When HfSn$_{2}$ [Cmcm, no. 63] is calculated with PBEsol, the average volume per atom is 22.1 Å3/atom.
We ran PET-OMat-S (machine-learned potential) on Pt5Pb [Cmmm] and found that its average volume per atom is 16.9 Å3/atom.
When YPtSi2 [Cmcm] is calculated with r2SCAN, the average volume per atom is 18.1 Å3/atom.
We ran WC on inverse Heusler Fe$_{2}$CoGe and found that its average volume per atom is 11.3 Å3/atom.
We ran PBEsol on Mg$_{2}$C$_{3}$ [C2/m, no. 12] and found that its average volume per atom is 10.8 Å3/atom.
We ran PBEsol on FeNi$_{2}$W [P4/mmm, no. 123] and found that its average volume per atom is 11.4 Å3/atom.
We ran HSE06 on Cu$_{2}$InGaO$_{4}$ [R$\bar{3}$m, no. 166] (2/2 SL) and found that its average volume per atom is 12.3 Å3/atom.
When Hf4ZrTiN2 [Cmmm] (1 + 1 superlattice) is calculated with HISS, the average volume per atom is 17.0 Å3/atom.
When Sr$_{6}$Sn$_{2}$O [P$\bar{3}$m1, no. 164] is calculated with r2SCAN, the average volume per atom is 32.1 Å3/atom.
When Cs$_{2}$LaReN$_{4}$ [I$\bar{4}$, no. 82] is calculated with r2SCAN, the average volume per atom is 23.3 Å3/atom.
We ran r2SCAN on BaSrCaMg [P4mm, no. 99] (1/1 SL) and found that its average volume per atom is 45.7 Å3/atom.
We ran PBEsol on KAu2P [I-42d] and found that its average volume per atom is 29.9 Å3/atom.
When MnFeCo [Cmmm, no. 65] (1/1 SL) is calculated with MEAM (force field), the average volume per atom is 11.6 Å3/atom.
We ran r2SCAN on Au2In3 [P-3m1] and found that its average volume per atom is 23.3 Å3/atom.
We ran r2SCAN on Ca$_{4}$AgAuO$_{6}$ [C2/m, no. 12] (2/2 SL) and found that its average volume per atom is 13.7 Å3/atom.
When ZrTiSi [P4/nmm, no. 129] (1/1 SL) is calculated with PET-MAD-S 1.6 (machine-learned potential), the average volume per atom is 17.9 Å3/atom.
When Nb$_{2}$Co$_{2}$Ga [P4/mbm, no. 127] is calculated with PBEsol, the average volume per atom is 13.9 Å3/atom.
When Hf$_{2}$Zr$_{2}$FeCoNi$_{2}$ [Amm2, no. 38] (1/1 SL) is calculated with r2SCAN, the average volume per atom is 16.0 Å3/atom.
We ran PBEsol on rhombohedral Ag2In2SeSTe2 [R3m] (1:1 superlattice) and found that its average volume per atom is 29.5 Å3/atom.
When MgZn$_{3}$Hg$_{2}$S$_{2}$Se$_{4}$ [Cm, no. 8] is calculated with PET-OMAD-S (machine-learned potential), the average volume per atom is 23.8 Å3/atom.
When PdPt$_{2}$NiSiGe [P3m1, no. 156] (3/3 SL) is calculated with PBEsol, the average volume per atom is 14.3 Å3/atom.
When MnAlB [C2/m] is calculated with PET-OMat-S (machine-learned potential), the average volume per atom is 10.5 Å3/atom.
We ran PBEsol on Mg$_{2}$SiGeO$_{6}$ [Amm2, no. 38] (2/2 SL) and found that its average volume per atom is 8.7 Å3/atom.
We ran HSE06 on CaLaGa$_{4}$ [F$\bar{4}$3m, no. 216] and found that its average volume per atom is 21.4 Å3/atom.
We ran PET-OMat-S (machine-learned potential) on Fe$_{2}$Ni$_{5}$Pd$_{5}$ [Pmmm, no. 47] (1/1 SL) and found that its average volume per atom is 13.0 Å3/atom.
We ran PBEsol on K$_{2}$FeRuO$_{6}$ [R$\bar{3}$m, no. 166] (2/2 SL) and found that its average volume per atom is 11.3 Å3/atom.
When Ta$_{5}$Ru [Cmmm, no. 65] is calculated with HSE06, the average volume per atom is 17.1 Å3/atom.
We ran PET-OMat-S (machine-learned potential) on VMn$_{2}$ [I4/mmm, no. 139] and found that its average volume per atom is 11.6 Å3/atom.
We ran SevenNet-0+D3(BJ) (machine-learned potential) on monoclinic Ag4Si2TeSSe4 [Cm] (1:1 superlattice) and found that its average volume per atom is 23.6 Å3/atom.
We ran r2SCAN on Ga2VPO8 [P-4] (2 + 2 superlattice) and found that its average volume per atom is 16.6 Å3/atom.
We ran GAM on TaNbAu8Ag2 [P4/mmm] (1 + 1 superlattice) and found that its average volume per atom is 18.5 Å3/atom.
We ran SevenNet-0 (machine-learned potential) on Mo2NiPt [Pmm2] (3 + 3 superlattice) and found that its average volume per atom is 14.4 Å3/atom.